First-principles data

[ωB97X-D3(BJ)] TS of the ligand exchange MoI₄(g) + BCl₃(g) → MoClI₃(g) + BCl₂I(g), step 1 of the 2-step triplet mechanism: B-I distance (bond that the reaction forms) = 2.62 Å, B-I Mayer bond order (bond that the reaction forms) = 0.42